We ran scalar-relativistic CCSD(T) on the N + Sn system (two neutral atoms in free space) (lowest-energy state found, zero impact parameter, as a function of c.m. collision energy) (remark: not checked against measurements) and found that its distance of closest approach (at 1000 eV) is 0.4488 Å and its distance of closest approach (at 3000 eV) is 0.2872 Å. When the Fe + Xe system (two neutral atoms in free space) (lowest-energy state found, zero impact parameter, as a function of c.m. collision energy) is calculated with scalar-relativistic CCSD(T) (remark: not checked against measurements; less sure, as one determinant describes the pair poorly), the distance of closest approach (at 1 eV) is 2.549 Å and the distance of closest approach (at 100 eV) is 1.117 Å. We ran scalar-relativistic PBE0 on an isolated pair of neutral Lu and Ta atoms (lowest electronic state found, head-on collision, by centre-of-mass energy) (remark: not checked against measurements) and found that its distance of closest approach (at 300 eV) is 0.968 Å, its distance of closest approach (at 1000 eV) is 0.747 Å and its distance of closest approach (at 3000 eV) is 0.570 Å. When an isolated pair of neutral Os and Tl atoms (lowest electronic state found, head-on collision, by centre-of-mass energy) is calculated with scalar-relativistic MP2 (remark: not checked against measurements; lacks spin-orbit coupling, which matters here; less sure, as one determinant describes the pair poorly), the distance of closest approach (at 1 eV) is 2.112 Å, the distance of closest approach (at 3 eV) is 1.991 Å, the distance of closest approach (at 10 eV) is 1.807 Å and the distance of closest approach (at 30 eV) is 1.573 Å. We ran scalar-relativistic ωB97M-V on the Ta + Pb system (two neutral atoms in free space) (lowest-energy state found, zero impact parameter, as a function of c.m. collision energy) (remark: not checked against measurements) and found that its distance of closest approach (at 300 eV) is 1.030 Å, its distance of closest approach (at 1000 eV) is 0.783 Å and its distance of closest approach (at 3000 eV) is 0.590 Å. We ran scalar-relativistic Hartree-Fock on an isolated pair of neutral Re and Ir atoms (lowest electronic state found, head-on collision, by centre-of-mass energy) (remark: not checked against measurements) and found that its distance of closest approach (at 300 eV) is 0.998 Å, its distance of closest approach (at 1000 eV) is 0.769 Å and its distance of closest approach (at 3000 eV) is 0.584 Å. When an isolated pair of neutral Ta and Hg atoms (lowest electronic state found, head-on collision, by centre-of-mass energy) is calculated with scalar-relativistic Hartree-Fock (remark: not checked against measurements; lacks spin-orbit coupling, which matters here), the distance of closest approach (at 1 eV) is 2.508 Å, the distance of closest approach (at 3 eV) is 2.213 Å, the distance of closest approach (at 10 eV) is 1.879 Å, the distance of closest approach (at 30 eV) is 1.575 Å and the distance of closest approach (at 100 eV) is 1.265 Å.